Computed values

Crystal, Space group, System, Functional, Result, experiment
WO3, Pm-3m, -0.75% biaxial strain parallel to (110), DFT-PBEsol, crystallographic density D_x 7.074 g cm⁻³; average nearest-neighbor distance 1.893 Å; shortest center-to-vertex distance in the W coordination polyhedron 1.886 Å; distance from W to its farthest first-shell neighbor 1.899 Å; strain along the (110) plane normal 0.585 %, "unstrained WO3 (P21/c): density 7.16 g/cm³ (crystalline, approximate)"
WCoCu, P3112, -, DFT (LDA), crystallographic density D_x 14.15 g cm⁻³; average nearest-neighbor distance 2.486 Å; a-axis lattice constant 4.418 Å; length of lattice vector c 6.381 Å; average distance from the Cu site to its 12 nearest neighbors 2.572 Å, -
CoHfSi, F-43m, -, DFT-PBEsol, crystallographic density D_x 9.431 g cm⁻³; average nearest-neighbor distance 2.476 Å; a-axis lattice constant 5.718 Å; average distance from the Co site to its 8 nearest neighbors 2.476 Å, -
NbTaAg2O6, R-3, -, DFT-PBE, crystallographic density D_x 7.828 g cm⁻³; average nearest-neighbor distance 2.095 Å; a-axis lattice constant 5.557 Å; length of lattice vector c 13.94 Å; average distance from the Ag site to its 3 nearest neighbors 2.446 Å, -